melt-quenched amorphous Te₈₉Se₆Ge₅ | r²SCAN+rVV10 (remark: a learned potential made the glass; this method failed its lab check; its conductivities tend to be low) | k_AF (T = 100 K) 0.132 W/m·K | k_AF (T = 150 K) 0.136 W/m·K | k_AF (T = 200 K) 0.138 W/m·K | k_AF (T = 250 K) 0.138 W/m·K | k_AF (T = 400 K) 0.139 W/m·K | k_AF (T = 500 K) 0.139 W/m·K
amorphous Al58Hf42 oxide | r²SCAN+rVV10 (remark: a learned potential made the glass) | mass density (ρ) 6.39 g/cm3